RPBE predicts that GB diffusion of P in the Σ5 (310)[001] symmetric tilt GB of fcc Cu (remark: the same calculation in r2SCAN missed its lab check) has an energy of the substitutional P above the most stable state of P there of 0.00 eV, an energy of the pair of substitutional P and a vacancy on Cu sites above the most stable state of P there of 0.30 eV and an energy of the P interstitial or interstitialcy above the most stable state of P there of 0.02 eV.